At the DFT (r2SCAN) level, TaNb$_{2}$W$_{4}$Ti in R-3m, no. 166 shows a bulk modulus B$_{0}$ of 233 GPa.
At the hybrid DFT (HSE06) level, OsTlBr6 in R-3m (on the lattice of OsTlCl6) shows a maximum local spin moment of 1.961 μB.
At the AM05 level, Bi2O2Te in I4/mmm shows a DOS within ~0.2 eV of E$_{F}$ of 0.064 states/eV per atom.
At the DFT (PBEsol) level, CrPt in Pmma, no. 51 ((001) plane strained biaxially by -2%) shows a magnetization M of 0.0 μB per atom.